First-principles data

compound, case, theory, remark, result
MoO2(NH3)Cl on Mo/N-terminated β-Mo2N(001), -, rev-vdW-DF2, "some starts fell apart, so it may be short-lived", adsorbate net charge from Bader charge analysis -1.04 e; ΔΦ (after minus before adsorption) at one adsorbate per 1.08 nm² -0.48 eV; wavenumber of the stiffest harmonic adsorbate mode 3432 cm⁻¹
GaAs, oxygen at an interstitial site (O_i), r²SCAN, -, "r_min(O–As), charge state q = 0 1.79 Å; r_min(O–Ga), charge state q = -2 2.06 Å"